First-principles data

r2SCAN meta-GGA run on La3Pt8In (R3m) finished: distance between nearest platinum atoms = 2.73 angstrom, Pt–In nearest-neighbor distance = 2.98 angstrom, La–Pt nearest-neighbor distance = 3.10 angstrom